Calculated properties

Within rev-vdW-DF2, CH3C overlayer on CoAl(110) with both Al and Co exposed (0.91 nm² cell) (remark: not checked against measurements) is found to have an E_f per adsorbate at 1.1 nm⁻² (average, referenced to CH4(g) and H2(g)) of 1.17 eV, an E_f per adsorbate at 2.2 nm⁻² (average, referenced to CH4(g) and H2(g)) of 1.18 eV, an E_f per adsorbate at 3.3 nm⁻² (average, referenced to CH4(g) and H2(g)) of 1.18 eV and an E_f per adsorbate at 4.4 nm⁻² (average, referenced to CH4(g) and H2(g)) of 1.18 eV.
the (112) facet of tetragonal WSi2, Si-terminated, with adsorbed SiH3 (1.24 nm² cell) was studied in optB88-vdW//rev-vdW-DF2 (remark: not checked against measurements), where its E_f per adsorbate at 2.4 nm⁻² (average, referenced to SiH4(g) and H2(g)) equals -0.82 eV, its E_f per adsorbate at 3.2 nm⁻² (average, referenced to SiH4(g) and H2(g)) equals -0.81 eV, its E_f per adsorbate at 4.0 nm⁻² (average, referenced to SiH4(g) and H2(g)) equals -0.78 eV, its E_f per adsorbate at 4.8 nm⁻² (average, referenced to SiH4(g) and H2(g)) equals -0.75 eV, its E_f per adsorbate at 5.6 nm⁻² (average, referenced to SiH4(g) and H2(g)) equals -0.65 eV and its E_f per adsorbate at 6.4 nm⁻² (average, referenced to SiH4(g) and H2(g)) equals -0.55 eV.
Within optB88-vdW//rev-vdW-DF2, ethylcyclopentadienyl adsorbates on rhodium (211) (1.78 nm² cell) (remark: not checked against measurements; at best metastable in rev-vdW-DF2; a forced packing, past saturation) is found to have an E_f per adsorbate at 4.5 nm⁻² (average, referenced to CH4(g) and H2(g)) of 6.20 eV.
Within optB88-vdW//rev-vdW-DF2, OH overlayer on Ti5Si3(0001) with both Si and Ti exposed (1.44 nm² cell) (remark: not checked against measurements; the surface itself rearranges; its magnetic state may differ from rev-vdW-DF2's; the program warned about an electronic state) is found to have an E_f per adsorbate at 10.4 nm⁻² (average, referenced to H2O(g) and H2(g)) of -1.29 eV and an E_f per adsorbate at 14.6 nm⁻² (average, referenced to H2O(g) and H2(g)) of -1.12 eV.
Within r2SCAN+rVV10//rev-vdW-DF2, the NH overlayer on ZrSi2(021) (Si termination, c < a < b) (0.92 nm² cell) (remark: not checked against measurements; the surface itself rearranges; at best metastable in rev-vdW-DF2) is found to have an E_f per adsorbate at 18.6 nm⁻² (average, referenced to NH3(g) and H2(g)) of -0.16 eV.
Within r2SCAN+rVV10//rev-vdW-DF2, CH3C overlayer on Ir(111) (1.03 nm² cell) is found to have an E_f per adsorbate at 7.8 nm⁻² (average, referenced to CH4(g) and H2(g)) of 1.01 eV and an E_f per adsorbate at 9.7 nm⁻² (average, referenced to CH4(g) and H2(g)) of 1.36 eV.
an adlayer of atomic Ti on N/Ti-terminated TiN(100) (1.07 nm² cell) was studied in rev-vdW-DF2 (remark: not checked against measurements), where its average formation energy per adsorbate with respect to solid Ti, 0.9 adsorbates/nm² equals 2.10 eV, its average formation energy per adsorbate with respect to solid Ti, 11.2 adsorbates/nm² equals 0.11 eV and its average formation energy per adsorbate with respect to solid Ti, 14.0 adsorbates/nm² equals 0.19 eV.
Within rev-vdW-DF2, an adlayer of atomic Si on Si-terminated NbSi2(10-12) (1.53 nm² cell) (remark: not checked against measurements; at best metastable in rev-vdW-DF2) is found to have an E_f per adsorbate at 15.6 nm⁻² (average, referenced to SiH4(g) and H2(g)) of -0.14 eV.